Computed values

IrRh5Hf6 [Immm]
functional: r2SCAN meta-GGA
plasma energy ħω_p: 4.65 eV
rms band velocity at the Fermi level: 4.41 ×10⁵ m/s
resistivity–mean free path product (ρλ): 10.6 ×10⁻¹⁶ Ω m²
ħω_p,min: 4.06 eV
maximum plasma energy ħω_p: 5.41 eV
resistivity–mean free path product along the best axis: 8.05 ×10⁻¹⁶ Ω m²

MgPd2Ga2 [C2/c]
functional: r2SCAN meta-GGA
plasma energy ħω_p: 4.64 eV
rms band velocity at the Fermi level: 7.42 ×10⁵ m/s
resistivity–mean free path product (ρλ): 17.8 ×10⁻¹⁶ Ω m²
ħω_p,min: 4.17 eV
maximum plasma energy ħω_p: 5.39 eV
resistivity–mean free path product along the best axis: 14.5 ×10⁻¹⁶ Ω m²